DFT results

r²SCAN run on Ni3Cu5 (#65) finished: theoretical density = 9.32 g cm⁻³, decomposition energy ΔEd (compound minus competing phases) = 53 meV/atom, cohesive energy = 4.13 eV per atom, N(EF) = 0.62 per eV per atom
r²SCAN run on V4FeGa (#12) finished: theoretical density = 6.82 g cm⁻³, decomposition energy ΔEd (compound minus competing phases) = 108 meV/atom, cohesive energy = 4.48 eV per atom, N(EF) = 0.57 per eV per atom
r²SCAN+rVV10 run on indium sesquitelluride (#9) finished: theoretical density = 5.66 g cm⁻³, decomposition energy ΔEd (compound minus competing phases) = -7 meV/atom, cohesive energy = 2.98 eV per atom; vs expt.: In2Te3 (F-43m): cohesive energy 2.72 eV per atom (heats of formation); In2Te3 (β, F-43m): density 5.73 g/cm³ (300 K)
r²SCAN run on tetragonal zircon bismuth vanadium tetraoxide finished: theoretical density = 6.26 g cm⁻³, decomposition energy ΔEd (compound minus competing phases) = -61 meV/atom, cohesive energy = 5.17 eV per atom; vs expt.: density 6.25 g/cm³ (dreyerite, X-ray)
r²SCAN+D4 run on Si2Te (#63) finished: theoretical density = 3.91 g cm⁻³, decomposition energy ΔEd (compound minus competing phases) = 56 meV/atom, N(EF) = 0.068 per eV per atom
r²SCAN+rVV10 run on MgTiN2 (#166) finished: theoretical density = 4.28 g cm⁻³, decomposition energy ΔEd (compound minus competing phases) = -126 meV/atom, cohesive energy = 5.71 eV per atom
r²SCAN run on Y3Se2S2 (#12) finished: theoretical density = 4.53 g cm⁻³, decomposition energy ΔEd (compound minus competing phases) = 2 meV/atom, N(EF) = 0.25 per eV per atom
r²SCAN run on Sc3IrAl3Ge2 (#189) finished: theoretical density = 5.86 g cm⁻³, decomposition energy ΔEd (compound minus competing phases) = -52 meV/atom, cohesive energy = 5.15 eV per atom, N(EF) = 0.27 per eV per atom
r²SCAN+rVV10 run on SrBiS2F (#129) finished: theoretical density = 5.58 g cm⁻³, decomposition energy ΔEd (compound minus competing phases) = -6 meV/atom, cohesive energy = 4.31 eV per atom
optB86b-vdW run on FeOCl-type titanium nitride bromide finished: theoretical density = 4.29 g cm⁻³, decomposition energy ΔEd (compound minus competing phases) = -19 meV/atom
vdW-DF-cx run on Ta3Te2 (#139) finished: theoretical density = 12.11 g cm⁻³, decomposition energy ΔEd (compound minus competing phases) = 1 meV/atom, N(EF) = 0.48 per eV per atom
r²SCAN run on BaIn2Al2 (C2/m), no spin finished: theoretical density = 5.23 g cm⁻³, cohesive energy = 3.17 eV per atom, N(EF) = 0.173 per eV per atom
r²SCAN+rVV10 run on Li5ReN4 (#59) finished: theoretical density = 4.32 g cm⁻³, decomposition energy ΔEd (compound minus competing phases) = -99 meV/atom, cohesive energy = 4.34 eV per atom
r²SCAN+rVV10 run on AgCu2TaTe4 (#82), without spin polarization finished: theoretical density = 6.85 g cm⁻³, cohesive energy = 3.79 eV per atom
r²SCAN run on GaAl2N3 (#36) finished: theoretical density = 4.28 g cm⁻³, decomposition energy ΔEd (compound minus competing phases) = 2 meV/atom, cohesive energy = 5.37 eV per atom
rev-vdW-DF2 run on Sr2Ga2I (P63/mmc) finished: theoretical density = 4.82 g cm⁻³, decomposition energy ΔEd (compound minus competing phases) = -51 meV/atom, N(EF) = 0.33 per eV per atom
r²SCAN run on ZnSnSbP (#9) finished: theoretical density = 5.24 g cm⁻³, decomposition energy ΔEd (compound minus competing phases) = 27 meV/atom, cohesive energy = 2.83 eV per atom
r²SCAN run on ZnMo8O10 (#109) finished: theoretical density = 7.64 g cm⁻³, decomposition energy ΔEd (compound minus competing phases) = -13 meV/atom, cohesive energy = 5.64 eV per atom, N(EF) = 0.10 per eV per atom
r²SCAN+rVV10 run on Th2Cu2Sn (#65) finished: theoretical density = 10.42 g cm⁻³, decomposition energy ΔEd (compound minus competing phases) = 1 meV/atom, cohesive energy = 5.28 eV per atom, N(EF) = 0.77 per eV per atom
r²SCAN run on Nb4NiSi (#124) finished: theoretical density = 7.95 g cm⁻³, decomposition energy ΔEd (compound minus competing phases) = 50 meV/atom, cohesive energy = 6.22 eV per atom, N(EF) = 0.85 per eV per atom
r²SCAN+rVV10 run on BaBi2 (#63) finished: theoretical density = 8.37 g cm⁻³, decomposition energy ΔEd (compound minus competing phases) = 31 meV/atom, cohesive energy = 3.23 eV per atom, N(EF) = 0.24 per eV per atom
r²SCAN+rVV10 run on Ga2TeS2 (#109) finished: theoretical density = 4.34 g cm⁻³, decomposition energy ΔEd (compound minus competing phases) = -18 meV/atom, cohesive energy = 3.63 eV per atom
r²SCAN run on MgSi2O5 (Pbam) finished: theoretical density = 3.81 g cm⁻³, decomposition energy ΔEd (compound minus competing phases) = 147 meV/atom, cohesive energy = 6.06 eV per atom
r²SCAN run on Er2Fe3Al (#166) finished: theoretical density = 8.68 g cm⁻³, decomposition energy ΔEd (compound minus competing phases) = 22 meV/atom, N(EF) = 0.69 per eV per atom
r²SCAN+rVV10 run on In2SnBi2 (#12) finished: theoretical density = 8.74 g cm⁻³, decomposition energy ΔEd (compound minus competing phases) = 124 meV/atom, cohesive energy = 2.68 eV per atom, N(EF) = 0.42 per eV per atom
r²SCAN run on LaGeH (#62) finished: theoretical density = 6.39 g cm⁻³, decomposition energy ΔEd (compound minus competing phases) = 15 meV/atom, cohesive energy = 4.26 eV per atom, N(EF) = 0.13 per eV per atom
r²SCAN run on LaGaSe2 (Pm) finished: theoretical density = 6.09 g cm⁻³, decomposition energy ΔEd (compound minus competing phases) = 41 meV/atom, cohesive energy = 4.56 eV per atom
r²SCAN run on scheelite-type neodymium orthoarsenate finished: theoretical density = 6.16 g cm⁻³, decomposition energy ΔEd (compound minus competing phases) = -187 meV/atom
r²SCAN run on Ti3Ru (Fm-3m) finished: theoretical density = 6.46 g cm⁻³, decomposition energy ΔEd (compound minus competing phases) = 76 meV/atom, cohesive energy = 5.44 eV per atom, N(EF) = 0.64 per eV per atom
r²SCAN+rVV10 run on SrZnSnSe4 (#43) finished: theoretical density = 5.01 g cm⁻³, decomposition energy ΔEd (compound minus competing phases) = 3 meV/atom, cohesive energy = 3.64 eV per atom; vs expt.: SrZnSnSe4 (orthorhombic): density 5.009 g/cm³ (X-ray density)
r²SCAN run on Cu2InGaS4 (I-4) finished: theoretical density = 4.59 g cm⁻³, decomposition energy ΔEd (compound minus competing phases) = 4 meV/atom, cohesive energy = 3.78 eV per atom
rev-vdW-DF2 run on Rh2In5 (P63/mmc) finished: theoretical density = 9.26 g cm⁻³, decomposition energy ΔEd (compound minus competing phases) = 54 meV/atom, N(EF) = 0.17 per eV per atom